Calculated properties

sodium magnesium iridium hydride (NaMgIrH6) [F-43m] was studied in r2SCAN meta-GGA, where its formation energy equals -0.4 eV per atom.